Simulation summary

short-circuited RuAl(110)/Hf0.5Zr0.5O2(001)/RuAl(110) capacitor with a ferroelectric Pca2_1 film, 8 cation planes thick, ordered alloy, CsCl-type RuAl strained to fit the film, abrupt single-domain model, polarization counted from cubic fluorite, with 1/2 N added for each outermost cation at its top interface, polarized toward the top interface, at the interface that the polarization points toward by r2SCAN+rVV10 (remark: not checked against measurements) → areal number density of film Zr to electrode Ru contacts 6.3 per nm², shortest Zr(film)–Ru(electrode) distance 2.66 angstrom, mean contact distance d(Zr_film–Ru_electrode) 3.09 angstrom, areal number density of film Zr to electrode Al contacts 6.3 per nm², shortest Zr(film)–Al(electrode) distance 2.78 angstrom, mean contact distance d(Zr_film–Al_electrode) 3.16 angstrom